DFT results

| crystal | symmetry | case | method | result |
|---|---|---|---|---|
| monoclinic Ba$_2$Zn$_2$Se$_3$S | No. 12 | - | r²SCAN0 | calculated band gap 3.66 eV |
| tetragonal SrRuSn$_3$ | No. 107 | on the lattice of SrNiSn3 | r²SCAN | mean distance to the nearest neighbour 2.725 Å; mean distance from the Ru site to its 5 nearest neighbours 2.570 Å |
| trigonal Ga$_3$Al$_3$As$_2$Sb$_4$ | No. 156 | - | PET-OMat-S+D3(BJ) (machine-learned potential) | bulk modulus 55 GPa |
| Cs2IrCl2Br4 | I4/mmm | - | GGA-PBEsol | volume 31.4 Å³ per atom |